DFT results

Crystal  Space group  Case  Method  Distance between Pt and its nearest neighbor O in the +2 charge state [Å]  Pt off-site displacement, q = +2 [Å]  Distance between Pt and its nearest neighbor O in the +1 charge state [Å]  Pt off-site displacement, q = +1 [Å]  Distance between Pt and its nearest neighbor O in the 0 charge state [Å]  Pt off-site displacement, q = 0 [Å]
monoclinic ZrO2  P21/c  Pt on Zr's site  DD-RSH-CAM  1.91  0.08  1.95  0.35  1.94  0.31